Computed values

a single Rh adatom on the Rh_0.75Zr_0.25 surface alloy on Rh(111) (alloyed in the top layer only) was studied in PBEsol (remark: the added element's arrangement is assumed), where its shortest adatom–Zr bond length at the saddle point of the hop with the lowest activation energy equals 2.38 Å, its height h at the TS of the most favorable hop, above the top atom of the clean surface equals 1.80 Å, its Bader charge at the transition state of the lowest-barrier hop equals -0.32 e and its abs(μ_spin) on the adatom (Hirshfeld, easiest-hop saddle) equals 0.00 μ_B.